Calculated properties

Formula	Case	Theory	Remark	Length of the new H-O bond in the product [Å]	Length of the new S-Si bond in the product [Å]
a-SiO2 slab with 4.1 surface OH per nm²	reaction BuSH → SBu* + H* (by S-H scission, opening one of the surface's Si-O bonds; BuSH = butanethiol), 1.45 nm² cell	r2SCAN+rVV10	one patch of a glass that a learned potential made; the slab has a lower form	0.98	2.13